Computed values

crystal & space group & system & method & surface energy [J/m2] \\
\hline
LaDyAl2O6 & Pmn21 & (001) surface & r2SCAN & 1.7 \\
wurtzite-derived zinc titanium nitride & - & (110) slab & r²SCAN+rVV10 & 1.9 \\